A-La₂O₃, lanthanum-site germanium next to lanthanum-site yttrium (Ge_La–Y_La), charge 0, spin 1/2, about Cs symmetry, nucleus: La with 7 O at 2.37 to 2.83 Å, 3.87 Å from the atom with the most spin, mean of 2 alike by r²SCAN on HSE06 geometries (remark: this charge is never the stable one; the isotropic part lacks core polarization) → ¹³⁹La isotropic hyperfine coupling constant 7.04 MHz, axial component T of the ¹³⁹La A-tensor (A∥ = a_iso + 2T) 1.26 MHz